DFT results

| formula | symmetry | functional | density of states at the Fermi energy [per eV per atom] |
|---|---|---|---|
| Hf₃Ir₂PdAl₃ | P6̄2m, no. 189 | r2SCAN | 0.49 |
| FePtO₂ | R3̄m, no. 166 | r2SCAN+U | 0.11 |
| LaPt4Si | Cmcm | r2SCAN | 0.33 |
| PtZnGa | Cm, no. 8 | r2SCAN | 0.35 |
| BaPtGa₄ | Cmcm, no. 63 | r2SCAN | 0.33 |
| MnPd₆Cu | P4/mmm, no. 123 | r2SCAN | 0.93 |
| Sc₂ZnC | P6₃/mmc, no. 194 | r2SCAN | 0.34 |
| La₂Pd₆BAs | R3̄m, no. 166 | r2SCAN | 0.30 |